Task: estimate the r2SCAN with a full core hole result for a hydroxyl's O at interstitial H (charge +1) in amorphous mixed oxide of indium, gallium and zinc in the atomic proportions 1:1:2 (remark: such values missed their lab check; a learned potential made the glass; some sites include a lasting rearrangement of the glass).
Answer: center of gravity of the O K-edge absorption spectrum between 528 and 548 eV (broadened by 1 eV, calibrated against the measured peak of ZnO, highest of 34 sites) 539.97 eV, site-to-site variation (1σ) in the O K-edge XAS centroid energy across 34 sites 0.24 eV, mean O K-edge absorption centroid energy of the 4 O atoms bonded to 1 Ga and 1 Zn (window 528–548 eV, broadening 1 eV, energy scale calibrated to the measured peak of ZnO) 539.32 eV, mean O K-edge absorption centroid energy of the 7 O atoms bonded to 2 In and 1 Zn (window 528–548 eV, broadening 1 eV, energy scale calibrated to the measured peak of ZnO) 539.15 eV, mean O K-edge absorption centroid energy of the 3 O atoms bonded to 1 In and 1 Ga (window 528–548 eV, broadening 1 eV, energy scale calibrated to the measured peak of ZnO) 539.47 eV and O K-edge XAS centroid (528–548 eV, 1 eV broadening, calibrated to the measured ZnO peak, averaged over the 3 O sites bonded to 1 In, 1 Ga and 1 Zn) 539.66 eV

Task: estimate the RPBE//r2SCAN+rVV10 result for the reaction Ta(NMe2)5 → Ta(NMe2)4* + NMe2* (dissociative adsorption) on bare wurtzite ZnO(10-10) (1.34 nm² cell) (remark: not checked against measurements).
Answer: precursor-state adsorption energy before reaction (negative = bound) 1.14 eV and reaction energy with the separated reactants as the zero of energy, to the product 0.35 eV

Task: estimate the HSE06 result for an O vacancy complexed with NH near the m-HfO2(001)/a-SiO2 heterointerface (6.2 Å deep in a-SiO2, measured from interface 1) (remark: one site in one model; shallow levels aren't counted).
Answer: stable charge state with the Fermi level at the VBM of monoclinic HfO2 1 e and stable charge state for a Fermi level at the conduction band bottom of monoclinic HfO2 0.00 e

Q: What does r2SCAN with semicore states give for an O atom (bonded to 2 Ga and 1 Zn at 1.83 to 1.99 Å) (the lower in coupling of 2 such) in amorphous oxide of Ga and Zn in the atomic ratio 2:1 (sample 4, generated by quenching, no defect introduced) (remark: such values missed their lab check; a learned potential made the glass)?
A: The ¹⁷O quadrupolar coupling constant C_Q is 4.51 MHz.

Q: What does rev-vdW-DF2 give for the band of the Hf-O stretch of O bonded to two Al and Hf (mixed with the Al-O stretch of O bonded to two Al and Hf; one mode per cell) at the reacting site after the step O-H* + HfCl4 → O-HfCl3* + HCl on hydroxyl-covered (0001) face of alpha-Al2O3 with 15.3 bridged OH groups/nm² (supercell cross-section 1.4 nm²) (remark: the product may have lower forms)?
A: The average interatomic distance in the bonds that stretch is 1.990 angstrom.

Task: estimate the PBEsol result for Pca2₁ HfO2 with 6.25% Mg on cation sites, compensated by vacancies on 3.12% of O sites (Hf30Mg2O62 SQS supercell, one configuration, matched to the polar phase's (111) plane at -2% biaxial strain, own lowest-energy orientation) (remark: not checked against measurements).
Answer: minimum pseudocubic lattice parameter 4.995 angstrom, middle pseudocubic lattice parameter 5.019 angstrom and pseudocubic long-axis length 5.172 angstrom

Q: What does HSE06 on r2SCAN geometries give for an In atom (bonded to 5 O; to 6 O without the defect; 2.77 Å from the defect) at an O vacancy (charge +2; the missing O was bonded to 4 In and 1 Zn; nearest metals Zn at 2.3 Å, In at 2.4 Å, In at 2.4 Å, In at 2.5 Å and In at 2.8 Å) in amorphous oxide of In and Zn in the atomic ratio 2:1 (remark: such values missed their lab check, which had only other elements; a learned potential made the glass; includes a lasting rearrangement of the glass)?
A: The C_Q (e²qQ/h) of ¹¹⁵In is 275 MHz.

Task: estimate the PBE0-D3(BJ)/SMD//B3LYP-D4 result for the rupture of the Zr–N bond of ZrF3-NHZr(OH)3 (a molecular model of the oxidised surface of zirconium nitride) by the OH⁻ anion in water (3 extra explicit H2O, [etchant] = 1 M, hydrolysis pathway) (remark: this method missed its lab check; includes the metal's uptake of water; the metal may hold too few waters; forms with a further bridge, which can be much lower, were left out).
Answer: Gibbs energy change ΔG for forming the prereaction complex from the separated reactants at 25 °C -194.5 kJ/mol

Task: estimate the HSE06-D3(BJ) on r2SCAN+rVV10 geometries result for a lone HF molecule on free-standing 2D h-BN with an 16-atom vacancy of four rings in a pyrene arrangement, the pore rim of 10 atoms each carrying one H (the relaxed defect's two sides differ, and one is called the upper, in its physisorption well on the upper side on the way in).
Answer: computed occupied–unoccupied gap at the Brillouin-zone centre (122-atom periodic sheet) 5.65 eV

Q: What does r2SCAN give for an Al–B defect pair (Al_Ga–B_Ga) in GaN (charge +1, Cs symmetry, atom: the defect's Al, with 4 N as neighbours) (remark: further local modes may be missing)?
A: The highest single-atom vibrational wavenumber with all other atoms frozen is 486 cm⁻¹, the second-highest vibrational wavenumber from the single-atom partial Hessian (all other atoms frozen) is 483 cm⁻¹ and the Einstein wavenumber along the softest principal axis (all other atoms fixed) is 431 cm⁻¹.

Q: What does r2SCAN+rVV10//rev-vdW-DF2 give for CH3OH* decomposition to CH2OH* + H* over Ru(10-15) in the presence of coadsorbed ethylcyclopentadienyl (EtCp) at 1.8 nm⁻² (cell cross-section 1.69 nm^2) (remark: the same calculation in rev-vdW-DF2 missed its lab check on clean surfaces' barriers)?
A: The activation energy from the adsorbed reactant is 0.59 eV and the reverse activation barrier from the separately adsorbed products is 1.12 eV.

Q: What does HSE06 give for the Si vacancy (V_Si) near the SiO2/4H-SiC(1-100) interface (site bonded to 3 C + 1 O, 4H-SiC region, 1.0 Å from interface 1) (remark: one site in one model; one charge is only metastable; the defect moves or rebonds away from this site; includes a wider rearrangement of the stack; its rebonding leaves an atom further out short of a bond; this method missed its lab check)?
A: The (-1/-4) charge transition level above the VBM of 4H-SiC is 3.66 eV, the ε(-1/-4) relative to the conduction band minimum of 4H-SiC, measured downward is -0.53 eV, the (-1/-4) charge transition level above the a-SiO2 VBM is 5.81 eV and the trap level (-1/-4) below EC of a-SiO2 is 1.66 eV.

Task: estimate the r2SCAN+rVV10//rev-vdW-DF2 result for the step in which adsorbed Mo(CH2CHCHCH2)3 and adsorbed O react to give adsorbed Mo(CH2CHCHCH2)2(CH2CHCCH2) and adsorbed OH on Mo(110) (remark: the same calculation in rev-vdW-DF2 missed its lab check; the barrier may be far too high, as the path may not begin at the reactant's lowest pose).
Answer: barrier height from the separately adsorbed reactants 2.49 eV

Q: What does r2SCAN give for a Cl–S defect pair (Cl_O–S_O) in monoclinic Ga2O3 (q = +1, 3-fold coordinated O site, host O–Ga bond lengths 1.84–1.94 Å)?
A: The average net Bader charge of 2 oxygen atoms at a distance of 3.9 Å from the defect centre is -1.29 e, the net Bader charge of one oxygen atom located 4.0 Å from the centre of the defect is -1.30 e and the net Bader charge of one oxygen atom located 4.1 Å from the centre of the defect is -1.28 e.

Task: estimate the r2SCAN ΔSCF on HSE06 geometries result for an Al atom (bonded to 4 O at 1.76 to 1.81 Å; 2.6 Å from the defect's centre; 3.3 Å into the amorphous Al2O3 from the interface) at an O vacancy (charge +2; 5.2 Å into the amorphous Al2O3 from the interface) in a stack of amorphous Al2O3 on an amorphous SiO2 substrate (remark: atoms' shifts narrowly missed their lab check; one small model of the interface; includes a wider rearrangement of the stack; the frozen core made Al's shifts 12% off in test molecules).
Answer: ΔBE(Al 2p) vs. the interior mean of defect-free amorphous Al2O3 0.86 eV

Q: What does dielectric-dependent range-separated hybrid r2SCAN give for the F adatom on freestanding monolayer 2H-MoS2 under 4% biaxial tensile strain?
A: The favored charge state with the Fermi energy at the gap centre is 1 e, the highest stable charge state is 1 e and the minimum stable defect charge q_min is -1 e.

Q: What does r2SCAN+rVV10 give for a shorted Hf0.5Zr0.5O2-based FeCAP (Pca21 phase, (111) orientation) with Rh(111) electrodes (6 cation planes thick, ordered alloy, fcc Rh strained to fit the film, abrupt single-domain model, polarization counted from cubic fluorite, with 1/2 F added for each outermost cation at its top interface, polarized away from the top interface, at the interface that the polarization points away from) (remark: not checked against measurements)?
A: The N_contacts/A for O(film)–Rh(electrode) is 13.3 per nm², the shortest distance from a film oxygen atom to an electrode rhodium atom is 2.04 angstrom, the mean contact distance between the film's oxygen and the electrode's rhodium atoms is 2.10 angstrom, the N_contacts/A for Hf(film)–Rh(electrode) is 2.2 per nm², the shortest distance from a film hafnium atom to an electrode rhodium atom is 3.43 angstrom and the mean contact distance between the film's hafnium and the electrode's rhodium atoms is 3.43 angstrom.

Q: What does ωB97M-V/C-PCM//B3LYP-D4 give for the aqueous cleavage of the Si-O bond of SiF3-OSiH3 (a cluster model of SiO2) by HF2⁻ (2 further explicit waters, etchant at 1 mol/L, associative path) (remark: this method missed its lab check; the change with temperature is unreliable; rough, as its top isn't a saddle)?
A: The log10 of the per-bond transition state theory rate in s⁻¹ at 80 °C in 1 M etchant is 7.0.

Task: estimate the PBE0-D3(BJ)//ωB97X-D3(BJ) result for the reactant complex of the gas-phase protolysis Sn(N(CH3)2)4 + CH3OH → Sn(N(CH3)2)3(CH3O) + HN(CH3)2 (singlet) (remark: not checked against measurements).
Answer: enthalpy relative to the separated reactants at 298 K -33.0 kJ/mol

Task: estimate the r2SCAN+rVV10 result for Fe_3 cluster on 1L-MoTe2 (lowest in energy among the flat-lying isomers) (remark: the flat form isn't level).
Answer: shortest Fe-Fe distance in the cluster 2.25 angstrom, shortest interatomic distance to Te in the surface 2.50 angstrom, net Bader charge of the cluster 0.59 e, total Hirshfeld spin moment of the cluster 8.7 Bohr magnetons and cluster–support adhesion energy, E_adh (gas-phase cluster fixed in the adsorbed geometry as reference, positive for binding) 2.38 eV

Q: What does r2SCAN give for Pca2₁ Hf0.5Zr0.5O2 with Ba on 6.25% and Nb on 12.5% of the cation sites (zero external stress, single Hf13Zr13Nb4Ba2O64 SQS cell, lowest-lying free (unconstrained) switching path found, 32-f.u. cell) (remark: not checked against measurements; the saddle is unconfirmed)?
A: The activation barrier for ferroelectric switching is 6.7 meV per formula unit.

Task: estimate the r2SCAN with a full core hole result for an O atom (neighbours Ga at 1.89 Å (which has 5 O), Zn at 2.10 Å (5 O), In at 2.16 Å (5 O), In at 2.37 Å (6 O)) in amorphous In-Ga-Zn oxide (In:Ga:Zn = 2:1:1) (defect-free, quenched sample 5, 1 eV broadening, energy scale calibrated to ZnO's measured peak) (remark: such values missed their lab check; a learned potential made the glass).
Answer: photon energy at which the O K-edge absorption cross section first reaches 0.25 Mb 531.71 eV, O K-edge XAS centroid (528–548 eV) 538.56 eV, oxygen K-edge absorption peak energy (1st of 3 peaks) 533.8 eV, energy of the 2nd of 3 peaks in the O K-edge XANES 536.9 eV and O K-edge absorption peak energy (3rd of 3 peaks) 540.3 eV

Q: What does r2SCAN+rVV10 give for the reaction W-O + NH3 → W-NH2 + H-O of one molecule with one W-O bond in non-crystalline WO3 (encounter complex at a reactive W–O bond of 1.83 Å, one chosen for a low product, attacked W bound to 6 O, leaving O bound to 2 W, angle 112° to the bond) (remark: a learned potential made the glass; other bonds change too; its cells are open ones, with large voids)?
A: The W–O distance for the scissile bond (attacked to departing atom) is 1.85 angstrom, the W(attacked)–N(molecule) distance is 2.24 angstrom, the internuclear distance r from the transferred H to the N of the attacking molecule is 1.03 angstrom and the distance between the leaving-group oxygen and the transferring hydrogen is 3.48 angstrom.

Q: What does r2SCAN+rVV10 give for a shorted Hf0.5Zr0.5O2-based FeCAP (Pca21 phase, (111) orientation) with Pt(111) electrodes (6 cation planes thick, ordered alloy, fcc Pt strained to fit the film, abrupt single-domain model, polarization counted from cubic fluorite, with Y in place of all the outermost cations and 1/2 O removed for each outermost cation at its top interface, polarized toward the top interface, planes counted from the interface that the polarization points away from) (remark: not checked against measurements; an electrode reconstructed)?
A: The Bader charge averaged over the cations in cation plane 1 is 2.63 e, the Bader charge averaged over the cations in cation plane 2 is 2.67 e, the Bader charge averaged over the cations in cation plane 3 is 2.67 e, the Bader charge averaged over the cations in cation plane 4 is 2.67 e, the Bader charge averaged over the cations in cation plane 5 is 2.67 e and the Bader charge averaged over the cations in cation plane 6 is 2.14 e.

Q: What does r2SCAN give for F_O in a-In2O3 (at an O site with original In–O bond lengths of 2.07, 2.08 and 2.14 Å) (remark: a learned potential made the glass; not checked against measurements; one site in one model)?
A: The Fermi level, counted upwards from the conduction band minimum, at which the ion takes two electrons and parts into a neutral O vacancy and a distant ion (charge +1) is 1.07 eV.

Q: What does r2SCAN give for an O atom (of a hydroxyl; neighbours Zn at 1.94 Å (which has 4 O), Zn at 2.03 Å (4 O), In at 2.49 Å (4 O); H at 0.979 Å; 0.98 Å from the defect) at interstitial H (charge -1; as a hydroxyl; nearest metals Zn at 2.3 Å, Zn at 2.4 Å, In at 3.0 Å, Ga at 3.0 Å and In at 3.0 Å) in amorphous InGaZnO4 cooled from the melt at 270 K/ps (remark: such values missed their lab check; a learned potential made the glass; metals trap two of the electrons, and in HSE06 such forms are almost never as stable as charge +1)?
A: The ¹⁷O quadrupolar coupling constant C_Q is -5.45 MHz and the EFG asymmetry parameter η is 0.35.

Task: estimate the HSE06-D3(BJ)//r2SCAN+rVV10 result for the reaction SiH3* → SiH2* + H* (decomposition of an adsorbed fragment; the group's H moves to a surface N atom that is two bonds from its site, and its Si atom bonds to a surface In atom that is three or more bonds from its site) at two bonded surface atoms (In-H and N-SiH3) on otherwise clean InN(10-10) (1.61 nm² cell) (remark: r2SCAN+rVV10 missed its lab check on barriers; other bonds change too; the product isn't quite the equation's).
Answer: energy barrier of the reverse step 0.98 eV

Task: estimate the r2SCAN+rVV10 result for MoO2Cl2 adsorbed on bare Ge(111), with adatoms and rest atoms (2×2) (associative (non-dissociative) adsorption at 0.60 nm⁻²) (remark: partly dissociated, with a bond stretched by over 18%; a bond of the surface opens).
Answer: shortest Mo(adsorbate)-Ge(surface) bond length 2.59 angstrom, shortest Cl(adsorbate)-Ge(surface) bond length 2.49 angstrom, shortest O(adsorbate)-Ge(surface) bond length 1.96 angstrom, largest change in Mo-O bond length on adsorption 0.395 angstrom and largest change in Mo-Cl bond length on adsorption 0.193 angstrom

Task: estimate the PBEsol on HSE06 geometries result for an O vacancy with added F (charge 0; spin moment 1 μB; 0.7 Å into the orthorhombic Hf0.5Zr0.5O2 from the interface; nearest its centre are F at 0.0 Å, Hf at 2.1 Å and Zr at 2.1 Å) in a stack of (100)-oriented orthorhombic Hf0.5Zr0.5O2 on amorphous SiO2 (remark: atoms' shifts narrowly missed their lab check; one small model of the interface; the alloy is an ordered stand-in).
Answer: Hf 4f ΔBE due to the defect (initial state, single atom, r = 2.1 Å from the defect centre) 0.51 eV, Zr 3d ΔBE due to the defect (initial state, single atom, r = 2.1 Å from the defect centre) 0.03 eV, O 1s ΔBE due to the defect (initial state, single atom, r = 2.5 Å from the defect centre) 0.20 eV, O 1s ΔBE due to the defect (initial state, single atom, r = 2.6 Å from the defect centre) 0.11 eV, change in O 1s binding energy on introducing the defect (initial-state model, 2-atom average at 2.7 Å from the defect centre) 0.12 eV and O 1s ΔBE due to the defect (initial state, single atom, r = 2.8 Å from the defect centre) 0.26 eV

Q: What does r2SCAN-D4/SMD//B3LYP-D4 give for the aqueous oxidation of the Si-Sb bond of SiH2(OH)-SbH2 (a cluster model of antimony-doped silicon) by H2O2 with NH3 (3 further explicit waters, etchant at 1 mol/L, its parts already together, an alternative to the lowest path found, multistep oxidation) (remark: this method missed its lab check)?
A: The Δ‡G at 25 °C (greatest increase from the reactants or any preceding local minimum) is 42.1 kJ/mol.

Task: estimate the PBE0-D3(BJ)//ωB97X-D3(BJ) result for the gas-phase abstraction Sc(N(CH3)2)3 + Cl → Sc(CH3NCH2)(N(CH3)2)2 + HCl (remark: the same calculation in ωB97M-V missed its lab check on transition metals' reaction enthalpies).
Answer: ΔrH(298 K) -94.4 kJ/mol

Q: What does HSE06 give for a substitutional Ru impurity at the Ti site in antiferrodistortive SrTiO3 (charge 0, spin 1, about C1 symmetry, nucleus: O with 1 Ru at 1.94 Å, 1 Ti at 1.99 Å and 2 Sr at 2.68 to 2.69 Å, 1.94 Å from the atom with the most spin) (remark: some of the distortion may be the host's own)?
A: The smallest-magnitude principal value of the ¹⁷O hyperfine tensor is 7.80 MHz, the principal component of A(¹⁷O) with the second-largest magnitude is -9.37 MHz, the oxygen-17 hyperfine interaction tensor eigenvalue farthest from zero is -9.93 MHz and the core-polarization contribution to the ¹⁷O isotropic hyperfine coupling constant is 8.86 MHz.